1. Pb4SeSn4Te7 (R3m, rhombohedral), under an applied pressure of 6 GPa: DFT (r2SCAN) volume per atom 29.6 Å³/atom
2. CoIrTa (P63/mmc, hexagonal): MACE-MPA-0 (machine-learned potential) volume per atom 14.0 Å³/atom
3. Al3CoPt2 (P4/mmm, tetragonal): PBEsol+DMFT max. long-lived d moment (PM state) 0.235 μ_B, max. d-shell μ_inst 1.320 μ_B, quasiparticle mass enhancement factor m*/m_b 1.233
4. AlRu7 (Fm-3m, cubic): DFT (r2SCAN) average DOS within approximately ±0.2 eV of the Fermi level 1.122 states/eV per atom
5. La3RuSn (Pm-3m, cubic), under an applied pressure of 4 GPa: LDA (VWN) average DOS within approximately ±0.2 eV of the Fermi level 0.578 states/eV per atom
6. purple gold (AuAl2), (111) in-plane biaxial strain of +2%: DFT (r2SCAN) average DOS within approximately ±0.2 eV of the Fermi level 0.299 states/eV per atom, average electron speed at the Fermi level 10.84 10⁵ m/s, total energy per atom referenced to zero strain 8.588 meV atom⁻¹, average in-plane stress (σ_xx + σ_yy)/2 (tensile > 0) 4.023 GPa
7. CoGaNi2 (P4/mmm, tetragonal): PET-OMat-S (machine-learned potential) volume per atom 11.5 Å³/atom
8. manganese disilicide (MnSi2) (P4/mmm, tetragonal): DFT (r2SCAN) volume per atom 13.0 Å³/atom
9. AlNi4Ru3 (Pmmm, orthorhombic): DFT (r2SCAN) theoretical density 9.761 g/cm3, avg. NN distance r_NN 2.564 angstrom, cell parameter a 3.639 angstrom, b-axis length 3.640 angstrom, length of lattice vector c 7.257 angstrom, d_avg (Ni site to first-shell neighbours) 2.697 angstrom
10. BaCdMnO4 (Fmm2): DFT (r2SCAN) highest spin magnetic moment among all atomic sites 2.756 μ_B
11. BiCrO3 (R3c): DFT (r2SCAN) (remark: not the ground state) formation energy -1.85 eV/atom
12. RuCoNi2Si8 (R-3m), at 12 GPa: DFT (PBEsol) average DOS within approximately ±0.4 eV of the Fermi level 0.242 states/eV per atom